Calculated properties

NiAs-type TiS (under uniaxial strain of -1.2% in the [1$\bar{1}$00] direction) was studied in r2SCAN meta-GGA, where its lowest optical phonon at the zone centre (negative if imaginary) equals 243.5 cm⁻¹. Within HSE06 hybrid DFT, AlVO$_4$ in F$\bar{4}$3m ((001) plane strained biaxially by -2%) is found to have a computed band gap of 5.1 eV. Within DFT (PBEsol), MnFeAuC in P2/m is found to have a volume of 11 Å³/atom. Li$_2$TlGaSe$_4$ in I$\bar{4}$ was studied in GW (G0W0 from PBEsol), where its computed band gap equals 2.3 eV. SrCa$_2$Ga in P4/mmm was studied in r2SCAN+rVV10, where its density of states within about 0.2 eV of the Fermi level equals 0.821 states/eV per atom. MgCdGe$_2$P$_4$ in I$\bar{4}$ was studied in DFT (PBEsol), where its static dielectric constant equals 13. Within r2SCAN meta-GGA, ScGaCO in R$\bar{3}$m (keeping the ScAlCO lattice) is found to have a lowest optical phonon at the zone centre (negative if imaginary) of 106.1 cm⁻¹. Within DFT (PBEsol), BaCu$_2$Si in P6$_3$/mmc is found to have an elastic constant C33 of 101.0 GPa, an elastic constant C44 of 11.32 GPa and a Poisson's ratio (Hill average) of 0.314. Within r2SCAN meta-GGA, Tl$_3$PO$_4$ in P6$_3$ is found to have a static dielectric constant of 13. SnZnTe$_2$ in P3m1 was studied in DFT-LDA, where its elastic constant C44 equals 7.49 GPa and its Poisson's ratio (Hill average) equals 0.306. TaNbMoRh in F$\bar{4}$3m was studied in DFT (PBEsol), where its phonon-limited resistivity at 300 K equals 37 μΩ cm. SnHf$_2$SiO$_8$ in Immm was studied in DFT (PBEsol), where its bulk modulus equals 221 GPa. Within r2SCAN meta-GGA, Ag4SrPbO4 in C2 is found to have a formation energy of -1.0 eV/atom. Within HSE06 hybrid DFT, Al$_2$CO in R$\bar{3}$m ((11$\bar{2}$0) plane strained biaxially by +1%) is found to have a lattice constant c of 29.51 Å, a density of 3.401 g/cm³, a mean distance to the nearest neighbour of 1.958 Å, a shortest distance from C to its first shell of neighbours of 1.934 Å, a longest distance from C to its first shell of neighbours of 2.224 Å and a strain normal to the (11-20) plane of -0.511 %. As measured, unstrained Al2CO (wurtzite type, P63mc) has a density of 3.09 g/cm³ (X-ray density, x-ray diffraction). Cd3ZnO4 in Pm (+1.8% shear strain between [001] and [010]) was studied in DFT (PBEsol), where its lowest optical phonon at the zone centre (negative if imaginary) equals 46.70 cm⁻¹. ScAuAg in P4/mmm was studied in DFT-LDA, where its computed band gap equals 0.0 eV. Be$_2$F$_3$I in Cm was studied in r2SCAN+D3(BJ) (remark: without LO-TO splitting), where its highest zone-center phonon frequency equals 1037 cm-1. Within HSE06 hybrid DFT, VRuRhPt in Pmmm is found to have a computed band gap of 0.0 eV. Within DFT (PBEsol), Sc2GaAlN4 in P4/mmm (remark: doubtful: two programs disagree under PBEsol) is found to have a static dielectric constant of 84. MnCoNiSn in F$\bar{4}$3m (keeping the MnCoNiAl lattice) was studied in r2SCAN meta-GGA, where its mean distance to the nearest neighbour equals 2.482 Å and its mean distance from the Sn site to its 8 nearest neighbours equals 2.482 Å. TaRu3B in Pm-3m was studied in DFT-LDA, where its formation energy equals -0.3 eV/atom. Within DFT (PBEsol), delafossite YCuO$_2$ in R$\bar{3}$m ((0001) plane strained biaxially by +0.8%) is found to have an energy relative to the unstrained cell of 1.016 meV/atom and a mean in-plane stress, positive in tension of 1.529 GPa. HfPtSi in F$\bar{4}$3m was studied in RS-DDH, where its computed smallest direct gap equals 2.510 eV. Within HSE06 hybrid DFT, NbRuCu$_4$ in F$\bar{4}$3m is found to have a computed band gap of 0.0 eV. Within LDA+SOC, Hf$_3$TaC in Pm$\bar{3}$m is found to have a lowest optical phonon at the zone centre (negative if imaginary) of 108.0 cm⁻¹. Zr$_2$Zn$_3$Ga in Pmm2 was studied in DFT-LDA, where its volume equals 16 Å³/atom. Au3AgZn4 in R-3m (at 5 GPa) was studied in PBEsol+D3(BJ), where its density of states within about 0.2 eV of the Fermi level equals 0.236 states/eV per atom. Within r2SCAN meta-GGA, Hf$_3$WO$_8$ in Immm (remark: doubtful) is found to have a lattice constant b of 6.774 Å, a lattice constant c of 6.845 Å and a mean distance from the Hf site to its 6 nearest neighbours of 2.088 Å. Within HISS, TiNiB4 in Cmmm is found to have a computed band gap of 0.0 eV. YAl3O6 in R3 (+2.25% uniaxial strain along [0001]) was studied in DFT (PBEsol), where its energy relative to the unstrained cell equals 4.091 meV/atom and its uniaxial stress, positive in tension equals 6.049 GPa. Zr$_2$NbCo$_6$Sn$_3$ in Immm was studied in DFT (PBEsol), where its formation energy equals -0.3 eV/atom. SnPb$_6$Si in P3m1 was studied in HSE06 hybrid DFT, where its computed band gap equals 0.0 eV.